DFT results

crystal & space group & system & functional & remark & result \\
\hline
InGaZnO4 & P2/m & Zn on Ga's site next to interstitial H, with its cations ordered, net spin 1 μB at charge +1 and 0 μB at charge 0 & DD-r2SCAN & - & total mass-weighted distortion ΔQ (+1/0) 3.29 amu^½ Å; maximum atomic displacement between charge states +1 and 0 0.28 Å \\
anion dissociation (ReI5⁻ → ReI4 + I⁻, gas phase) & - & - & ωB97M-V//ωB97X-D3(BJ) & not checked against measurements; far from the other functionals & ΔE of dissociation at 0 K 2.37 eV \\
molybdenum monophosphide (MoP) & P-6m2 & freestanding 0.84-nm-thick (10-10)-oriented thin film, 6 atomic layers thick, inequivalent surfaces, P-terminated top covered by an ordered chlorine overlayer at 9.7 atoms nm⁻² & r2SCAN & - & density of states at the Fermi energy per conductor atom 0.660 states/(eV atom) \\
sublimation Zn2(C10H24N3O)2(Me)2(s) → Zn2(C10H24N3O)2(Me)2(g) (C10H24N3O has SMILES CN(C)CC([O-])(CN(C)C)CN(C)C) & - & molecular crystal, space group P21/c, Z = 2 in the primitive cell & r2SCAN-D4//rev-vdW-DF2 & the same calculation in rev-vdW-DF2 missed its lab check on differences between like compounds & static sublimation energy without vibrational contributions 150.0 kJ/mol; enthalpy of sublimation at 298 K 147.2 kJ/mol; static sublimation energy (D4 dispersion term only) 102.0 kJ/mol \\